{"formula": "free-standing (011) slab of polar orthorhombic (Pca21) ZrO₂ with 8 cation layers", "case": "polar axis ∥ c, biaxial strain ε = -3%, 1 × (OH⁻ on the +P face, H⁺ on the −P face) added per 36 Å² surface cell", "xc": "r2SCAN+rVV10", "remark": "not checked against measurements; it may have no barrier to the lower form; sensitive to the arrangement of H; only metastable; the k-mesh can miss a band edge", "ionization energy (IE) of the surface toward which the polarization points [eV]": 6.74, "ionization potential of the negatively polarized surface [eV]": 5.71, "electron affinity (EA) on the face with positive polarisation charge [eV]": 3.16, "electron affinity (EA) on the face with negative polarisation charge [eV]": 2.13, "calculated band gap (counting any surface states) [eV]": 3.58}
{"formula": "free-standing (101) slab of tetragonal (P42/nmc) HfO₂ with 10 cation layers", "case": "clean slab, indexed to a 3.6 × 3.6 × 5.2 Å bulk cell", "xc": "one-shot HSE06 on r2SCAN+rVV10 orbitals and geometries", "remark": "not checked against measurements; the k-mesh can miss a band edge", "two-surface average ionization energy (IE) [eV]": 7.90, "mean of the top- and bottom-surface EAs [eV]": 1.95, "calculated band gap (counting any surface states) [eV]": 5.95}
{"formula": "free-standing (111) slab of polar orthorhombic (Pca21) Hf₀.₅Zr₀.₅O₂ with 8 cation layers", "case": "spontaneous polarization along c, Hf/Zr/Hf/Zr plane sequence, bare slab", "xc": "r2SCAN+rVV10", "remark": "not checked against measurements; the k-mesh can miss a band edge", "ionization energy (IE) of the surface toward which the polarization points [eV]": 4.10, "ionization potential of the negatively polarized surface [eV]": 7.21, "electron affinity (EA) on the face with positive polarisation charge [eV]": 2.50, "electron affinity (EA) on the face with negative polarisation charge [eV]": 5.61, "calculated band gap (counting any surface states) [eV]": 1.60}